Task: estimate the r2SCAN result for a (0 0 1)-oriented surface of TaPd3 intermetallic (space group Pmmn, #59) (4.8 Å film).
Answer: surface energy 1.8 J/m²